| compound | case | theory | remark | substrate workfunction (WF) before SAM deposition [eV] |
|---|---|---|---|---|
| bare Ir(111) | ordered monolayer of the amine C4H11N (R-NH2 → RNH2*, R = butyl), 4.49 molecules per nm², 2 per cell | r2SCAN+rVV10 on rev-vdW-DF2 geometries | not checked against measurements | 5.64 |